The (001) surface of Nb2Sn3 in Cmce (14.2 Å film) was studied in DFT-r2SCAN, where its work function φ equals 4.31 eV.

Within DFT-PBEsol, the (100) surface of USbTe in P4/nmm (6.4 Å film) is found to have a work function φ of 3.96 eV.

Within r2SCAN+SOC, the (001) surface of Ta4NbC5 in I4/m (4.4 Å film) is found to have a work function φ of 3.21 eV.

the orthorhombic BaNiGa2 (0 0 1) surface in Cmcm (14.1 Å film) was studied in DFT-HSE06, where its work function φ equals 3.12 eV.

Within rVV10, a sheet of HfNb2Te6 in C2/m (2 layers) is found to have a work function φ of 4.96 eV.

Within DFT-HSE06, the rhombohedral Sc4Zn3Al (11-20) surface in R-3m (9.4 Å film) is found to have a work function φ of 3.88 eV.

Within WC, the (100) surface of HfRuPtSi2 in I-4m2 (3.9 Å film) is found to have a work function φ of 4.47 eV.

the hexagonal Ca2Pd6Ge3 (10-10) surface in P-62m (12.6 Å film) was studied in DFT-HSE06, where its work function φ equals 3.63 eV.

Within HISS, a (0001) thin film of Ti4In3 (about 12 Å thick ({0001} on the underlying hexagonal axes), with Zn for the outermost In) is found to have a work function φ of 3.98 eV.

the trigonal ZrNbMn4 (10-10) surface in P-3m1 (12.5 Å film) was studied in TASK, where its work function φ equals 3.62 eV.

Within rev-vdW-DF2, a (001) film of Ba3Au2Ge4 (about 9 Å thick (on the ordered crystal's own axes)) is found to have a work function φ of 3.49 eV.

the monoclinic Mg6Pt5Ag (0 0 1) surface in P2/m (6.8 Å film) was studied in DFT-HSE06, where its work function φ equals 4.30 eV.

Within DFT-PBEsol, a (100) thin film of RhPt5 (about 10 Å thick, with Ni for the outermost Pt) is found to have a work function φ of 4.86 eV.

Within DFT-r2SCAN, a 2D slab of Ta2Te2Se is found to have a work function φ of 4.82 eV.

A neutral S vacancy defect (site 8 of 8) in a sheet of ordered Hf0.25Zr0.5Ti0.25S2 (36-atom cell) was studied in DFT-PBEsol (remark: doubtful), where its work function φ equals 5.26 eV.

Within DFT-PBEsol, the α-Sr2VO4 (0 0 1) surface in I4/mmm (6.3 Å film) is found to have a work function φ of 1.77 eV.